interstitially incorporated Hf in amorphous Ru₇₂B₂₈ (relaxed from the largest voids, site-averaged) was studied in PBEsol on r2SCAN geometries (remark: the same calculation in r2SCAN missed its lab check; a learned potential made the glass; single hops understate the barrier to diffusion), where its lowest barrier for a single hop equals 2.04 eV.
Within DFT (r2SCAN), an O atom (bonded to 3 Ga; 2.65 Å from the defect) at an O vacancy with one H 3.0 Å away (charge +1; as H on metal; the missing O was bonded to 2 In and 2 Ga; the metals nearest to the vacant site are In at 2.2 Å, Ga at 2.4 Å, Ga at 2.4 Å, In at 2.8 Å and Ga at 3.4 Å) in a-In-Ga-O (cation ratio In:Ga = 1:1) (remark: such values missed their lab check; a learned potential made the glass) is found to have a C_Q(¹⁷O) of 4.25 MHz and an EFG asymmetry parameter η of 0.60.
the gas-phase ligand-exchange reaction MoH(O)₂Br + AlH₃ → MoH₂(O)₂ + AlH₂Br was studied in ωB97M-V//ωB97X-D3(BJ) (remark: not checked against measurements), where its enthalpy change at 298 K from the separated reactants to the singlet activated complex of step 2 of 2 equals -135.5 kJ mol⁻¹.
Mo_{Si} in beta-SiC (3C polytype, charge 0, spin 1, about Td symmetry, nucleus: Si with 4 C at 1.88 to 1.89 Å, 6.17 Å from the atom with the most spin, mean of 12 alike) was studied in r2SCAN on HSE06 geometries, where its Voronoi spin population of the atom equals 0.001 electrons.